Formula	Case	Method	Remark	Mean reaction energy (from zero up to this coverage) [eV]	Mean reaction energy (from 4.7 per nm² up to this coverage) [eV]
Cl-terminated Ge(100)-(2×1), one Cl per dimer atom, after substituting F for 6.3 Cl per nm²	reaction Cl(surface) + HF(g) → F(surface) + HCl(g), 1.28 nm² cell	HSE06//r²SCAN+rVV10	r2SCAN+rVV10 missed its lab check on metals	0.34	0.35